Crystal	Case	Method	Remark	Transition-state level, with the zero of energy at the separated reactants [eV]	Activation barrier relative to the adsorbed state [eV]	Transition-state energy difference between the inhibited and uninhibited surfaces (inhibited − uninhibited, each at its best site) [eV]
methylated amorphous SiO2 (a model of SiOCH), with 2.8 Si-CH3 and 1.4 OH per nm²	reaction CoCp(CO)2 → Co(C5H5)(CO)* + CO (CoCp(CO)2 = dicarbonyl(cyclopentadienyl)cobalt) at a full inhibitor layer of bis(dimethylamino)dimethylsilane (bound by SiMe2(NMe2)2 + H* → SiC4H12N* + C2H7N; 0.7 per nm²), 1.45 nm² cell	HSE06-D3(BJ)//r2SCAN+rVV10	not checked against measurements; its electronic state is in doubt; one patch of a glass that a learned potential made; the slab may have a lower form	1.75	2.36	0.67